First-principles data

According to PBE, hexagonal intermetallic CoCu (space group No. 187) has a formation energy of 0.15 eV per atom.